Simulation summary

Q: What does DFT (PBEsol) give for B11 TiAg [P4/nmm] (-1.5% uniaxial strain along [100]) (remark: without LO-TO splitting)?
A: The ω_max(Γ) is 300 1/cm.

Task: estimate the PET-OMAD-S+D3(BJ) (machine-learned potential) result for SnSi4C5 [R3m] (remark: without LO-TO splitting).
Answer: ω_max(Γ) 917 1/cm

Q: What does DFT (PBE) give for Cs4TiGeCl12 [No. 166] (remark: without LO-TO splitting)?
A: The ω_max(Γ) is 340 1/cm.

Task: estimate the MACE-MPA-0 (machine-learned potential) result for MgCd5S3Se3 [No. 6] (remark: without LO-TO splitting).
Answer: ω_max(Γ) 312 1/cm